Simulation summary

| crystal | symmetry | functional | zero point swelling [% of volume] | volume at 300 K [Å³/atom] | density at 300 K [g/cm³] | static bulk modulus [GPa] | bulk modulus at 0 K [GPa] | bulk modulus at 300 K [GPa] |
|---|---|---|---|---|---|---|---|---|
| orthorhombic NbNiGe | Pnma, #62 | r2SCAN meta-GGA | 0.39 | 14.26 | 8.70 | 202 | 199 | 195 |
| orthorhombic YCoGe<sub>2</sub> | Cmcm, #63 | r2SCAN meta-GGA | 0.41 | 17.70 | 6.87 | 113 | 111 | 109 |